First-principles data

[G0W0@ωB97X-D3(BJ)//ωB97X-D3(BJ)] gaseous InMe2(OCH2CF3), name: dimethyl(2,2,2-trifluoroethoxo)indium (remark: not checked against measurements): EB of occupied level 20 (numbered from the HOMO, degenerate levels grouped) = 24.0 eV, EB of occupied level 21 (numbered from the HOMO, degenerate levels grouped) = 24.4 eV, EB of occupied level 22 (numbered from the HOMO, degenerate levels grouped) = 24.7 eV, EB of occupied level 23 (numbered from the HOMO, degenerate levels grouped) = 30.2 eV, EB of occupied level 24 (numbered from the HOMO, degenerate levels grouped) = 38.0 eV, EB of occupied level 25 (numbered from the HOMO, degenerate levels grouped) = 40.6 eV
[G0W0@ωB97X-D3(BJ)//ωB97X-D3(BJ)] gaseous ZnMe(dmae), name: (2-dimethylaminoethoxo)(methyl)zinc (remark: not checked against measurements): EB of occupied level 20 (numbered from the HOMO, degenerate levels grouped) = 23.7 eV, EB of occupied level 21 (numbered from the HOMO, degenerate levels grouped) = 23.8 eV, EB of occupied level 22 (numbered from the HOMO, degenerate levels grouped) = 28.8 eV, EB of occupied level 23 (numbered from the HOMO, degenerate levels grouped) = 29.6 eV
[G0W0@ωB97X-D3(BJ)//ωB97X-D3(BJ)] gaseous Sn(NEtMe)4, name: tetrakis(ethylmethylamido)tin (remark: not checked against measurements): EB of occupied level 20 (numbered from the HOMO, degenerate levels grouped) = 19.1 eV, EB of occupied level 21 (numbered from the HOMO, degenerate levels grouped) = 19.7 eV, EB of occupied level 22 (numbered from the HOMO, degenerate levels grouped) = 21.3 eV, EB of occupied level 23 (numbered from the HOMO, degenerate levels grouped) = 23.7 eV, EB of occupied level 24 (numbered from the HOMO, degenerate levels grouped) = 27.1 eV